PBEsol run on FeSeTe [#31] finished: lowest optical phonon at the zone centre (negative if imaginary) = 123.1 cm⁻¹, mean lattice thermal conductivity at 300 K = 18.41 W/(m K), mean lattice thermal conductivity at 300 K with a single isotope of each element = 20.08 W/(m K)
r2SCAN run on Cd2HgMgSe4 [#38] (remark: doubtful) finished: mean lattice thermal conductivity at 300 K = 1.627 W/(m K), mean lattice thermal conductivity at 300 K with a single isotope of each element = 1.646 W/(m K)
r2SCAN run on InN4ScY2 [#25], -3.6% strain along [001], no Poisson relaxation finished: energy relative to the unstrained cell = 21.17 meV/atom, uniaxial stress, positive in tension = -14.27 GPa
BLYP run on Al2CaMg2Se6 [#1] finished: hole mass (harmonic mean over directions) = 1.655 m_e
r2SCAN run on Ba2CaO6Se [#225] finished: computed band gap = 3.07 eV
r2SCAN run on Cu2In2Ni2TiZr [#115] finished: volume = 15.1 Å³/atom
r2SCAN+SOC run on Mo2NbSi8W [#47] finished: volume = 13.7 Å³/atom
HSE06 run on Ir3Ni [R-3m] finished: computed band gap = 0.00 eV
PET-OMAD-S (machine-learned potential) run on InGaAlP3 [P3m1] finished: energy of formation = -0.36 eV/atom
PBEsol run on LuMgNO [P4/mmm], +3% biaxial strain in the (110) plane (remark: without LO-TO splitting) finished: top optical phonon = 469 cm-1
PBEsol run on BrF3PdRbTl [#6] finished: volume = 22.2 Å³/atom
PBEsol run on Mg4S2Se2TeZn [#8] finished: transverse speed of sound in a polycrystal = 2.249 km/s, elastic Debye temperature = 257.2 K